In the lab, bulk LiGaO2 (Pna21) shows a band gap of 5.2 eV. HSE06@PBE predicts that a tetragonal LiGaO2(110) slab [P4/mmm] (6.4 Å thick film) has a calculated smallest direct gap of 2.402 eV. When HgTe (F-43m) is measured, the ionisation energy is 5.5 eV (photoelectric threshold). HSE06@PBE predicts that the (10-10) surface of HgTe [P3221] (17.8 Å film) has an ionization energy of 5.40 eV. PBE+D3 gives the point defect Al_Si (site 3 of 3) in monoclinic Sn2GeSi3N8 [Pm] (on 1 of 6 sublattice sites) (remark: doubtful: the moment doesn't fit the electron count, so bands are partly filled on this k-mesh) a net spin moment of the cell of 0.776 μB and a largest spin moment on one atom of 0.165 μB. PET-OMat-S (machine-learned potential) predicts that rhombohedral Pb4CdSTe4 [R3m] has a bulk modulus of 39 GPa. PBEsol+D3(BJ) gives the point defect H_i[0] in rutile SnO2 (Sn-rich limit, 24-atom supercell) (remark: doubtful: it includes the strain energy of another functional's geometry) a defect formation energy of -0.08 eV. WC predicts that an orthorhombic Al3P2As(010) slab [Imm2] (5.9 Å thick film) has a calculated band gap of 0.19 eV. In the lab, bulk CdTe (F-43m) shows a band gap of 1.47 eV (300 K). HSE06@PBE gives a zinc-blende CdTe(110) slab [F-43m] (9.1 Å thick film) a calculated smallest direct gap of 2.216 eV. r2SCAN meta-GGA gives the point defect O_i[0] in hexagonal Re7B3 [P63mc] (40-atom host supercell) a density of states within about 0.4 eV of the Fermi level of 0.470 states/eV per atom.